Computed values

We ran r²SCAN on layered antiperovskite Na4OI2 and found that its vib. free energy (50 K) is 28 meV atom⁻¹, its vib. free energy (100 K) is 23 meV atom⁻¹, its vib. free energy (200 K) is 0.0 meV atom⁻¹, its vib. free energy (298 K) is -34 meV atom⁻¹, its vib. free energy (600 K) is -182 meV atom⁻¹ and its vib. free energy (1000 K) is -436 meV atom⁻¹.
When calcite calcium carbonate is calculated with r²SCAN, the mean on-site interatomic force constant (IFC) for Ca is 132 N/m, the mean on-site interatomic force constant (IFC) for C is 899 N/m and the mean on-site interatomic force constant (IFC) for O is 388 N/m.